monoclinic O8P2RaSi (C2/m)
functional: DFT (r2SCAN)
ΔE_hull: 0.0 meV/atom
cohesive energy Ec: 5.78 eV atom⁻¹
calculated density: 4.75 g/cc
energy of formation including the spin-orbit interaction: -2.807 eV atom⁻¹

Hf2MoZn2 (Cmmm)
functional: DFT (r2SCAN)
E_form: -0.14 eV atom⁻¹

tetragonal CaCl2CuO2Sr (I4mm)
functional: r2SCAN+U
Vzz(Sr): -0.60 ×10²¹ V/m²
electric field gradient asymmetry η at the strontium nucleus: 0.00
Sr quadrupolar coupling magnitude: 4.45 MHz
maximum strontium nuclear quadrupole resonance (NQR) frequency: 0.742 MHz
Vzz(Ca): 0.76 ×10²¹ V/m²
electric field gradient asymmetry η at the calcium nucleus: 0.00

monoclinic ZrAs2O7 (zirconium pyroarsenate) (P21/c)
functional: DFT (r2SCAN)
Vzz(Zr): 1.44 ×10²¹ V/m²
electric field gradient asymmetry η at the zirconium nucleus: 0.71
Zr quadrupolar coupling magnitude: 6.12 MHz
maximum zirconium nuclear quadrupole resonance (NQR) frequency: 1.70 MHz